Br2ClZr (Ama2) by r²SCAN+D3(BJ) -> mean atomic volume 29.6 Å3/atom
SeSnSr2Te3 (Ama2) by hybrid DFT (HSE06) -> mean atomic volume 36.0 Å3/atom